DFT results

Formula & Symmetry & Theory & Conduction-band effective mass [m0] \\
\hline
TlCrVI₆ & P312, no. 149 & HSE06 & 0.97 \\
TiSiC₂ & P4̄m2, no. 115 & r²SCAN & 0.47 \\